- CrAs(10-10) surface (space group P63/mmc, No. 194): r2SCAN *NH2 adsorption energy ΔE from r2SCAN -1.50 eV
- Mo3Se4(10-11) surface (space group R-3, No. 148): r2SCAN *NH2 adsorption energy ΔE from r2SCAN 0.21 eV